Simulation summary

* amorphous indium-gallium oxide (3:1 In:Ga), O vacancy with one H 3.4 Å away (charge 0; as H on metal; the missing O was bonded to 2 In and 1 Ga; the metals nearest to the vacant site are In at 2.0 Å, In at 2.1 Å, In at 3.4 Å, In at 3.5 Å and In at 3.7 Å): LAK on r²SCAN geometries (remark: not checked against measurements; a learned potential made the glass; this form is never the stable one in HSE06) rms width of the whole ESR spectrum from In, Ga and H hyperfine coupling 297.9 mT, standard deviation of the full EPR spectrum due to In, Ga and H hyperfine splittings excluding the largest-contributing nucleus 147.5 mT, fractional spin participation ratio in a supercell of approximately 180 atoms 0.039
* the aqueous cleavage of the Ge-Ge bond of GeH(OH)2-GeH3 (a cluster model of germanium) by F⁻ with NH4⁺, 3 further explicit waters, etchant at 1 mol/L, its parts already together, direct path with no adduct: LC-ωPBE-D3(BJ)/SMD//B3LYP-D4 (remark: this method missed its lab check; the change with temperature is unreliable; ωB97M-V's barriers for Ge and SiGe are far above those from measured etch rates) log10 k (Eyring, per bond, k in s⁻¹, 80 °C, 1 M preassociated etchant) -9.2